Formula	Symmetry	Theory	Formation energy [eV/atom]
Li₂Mg₂SbP	P4mm	DFT-HSE06	-0.6